First-principles data

compound	space group	method	ΔH<sub>mix</sub> relative to ZnSiO<sub>3</sub> (C2/m) and CdSiO<sub>3</sub> (C2/m) [meV/atom]
monoclinic ZnCdSi<sub>2</sub>O<sub>6</sub>	Cm, #8	DFT-PBEsol	4.401